compound; space group; theory; E_f [eV/atom]
Pd2P; Fm-3m, no. 225; r2SCAN+D3(BJ)-ATM; -0.45